Calculated properties

r2SCAN+D3(BJ) run on monoclinic TaNb2VS10 (Pm) (remark: doubtful: the cell and its end members may not have kept one structure) finished: mixing energy relative to Nb3VS10 and Ta3VS10 in the Pm structure = 0.220 meV per atom